Simulation summary

1. Sn5Si3Ge8 (Pm), P substituting for Ge (site 2 of 8), 12.5% P: DFT-r2SCAN computed gap between filled and empty levels 0.000 eV
2. CoCu2Al (R3m), (11-20) surface, 6.5 Å film: DFT-PBEsol magnetic moment 0.35 μB/atom
3. SrLaCo (Cmcm): PET-OMat-S (machine-learned potential) volume 34.1 Å³/atom
4. tetragonal Au3Ag2 (110) (P4/m, #83), 18.0-Å-thick slab: DFT-HSE06 computed band gap 0.00 eV
5. monoclinic Zr4Ir4Si3Ge (Pm, #6): SevenNet-0 (machine-learned potential) bulk modulus 175 GPa
6. tetragonal CrSnO4 (100) (I-4m2, #119), 5.7-Å-thick slab: DFT-r2SCAN ionization potential 5.45 eV
7. tetragonal Sr5SSe4 (I4/mmm, #139), neutral vacant Se site (Va_Se) (site 1 of 2), 30-atom supercell: DFT-HSE06 computed widest gap near the Fermi level 1.904 eV, computed gap between filled and empty levels 0.600 eV, net spin moment of the cell 0.000 μB, largest spin moment on one atom 0.000 μB
8. tetragonal silver(II) sulfate (100) (I-4, #82), 8.8-Å-thick slab: HSEsol work function 7.97 eV
9. CaTiN2 (Pmmn), (100) surface, 7.2 Å film: DFT-r2SCAN surface energy 1.31 J/m2
10. tetragonal Mg5GaSn (P4/mmm, #123), neutral vacant Mg site (Va_Mg) (14-fold site), 28-atom supercell: optB88-vdW density of states within about 0.4 eV of the Fermi level 0.277 states/eV per atom
11. Fe2Co3, (0001) film, about 10 Å thick ({111} on the underlying cubic axes): PBEsol+SOC (remark: not the ground state) work function 5.20 eV
12. tetragonal MgYPd2 (P4/mmm, #123), Pb incorporated on the Mg sublattice (Pb_Mg), substitution level 1/8: DFT-HSE06 (remark: doubtful: it includes the strain energy of another functional's geometry) substitution energy 0.71 eV
13. V2CS2 (P-3m1): PBEsol+DMFT largest lasting moment of a d shell in the paramagnet 0.082 μB, largest instantaneous moment of a d shell 1.747 μB, mass enhancement of the quasiparticles 1.165
14. tetragonal Y4ZrN5 (I4/m, #87), neutral Zr-on-Y antisite (Zr_Y), 30-atom supercell: HISS density of states within about 0.4 eV of the Fermi level 0.154 states/eV per atom
15. MgY2Ag (P4/mmm), (110) surface, 13.0 Å film: DFT-r2SCAN density of states within about 0.2 eV of the Fermi level 1.051 states/eV per atom
16. orthorhombic RbNa5As2 (010) (Immm, #71), 8.9-Å-thick slab: DFT-r2SCAN ionization potential 2.64 eV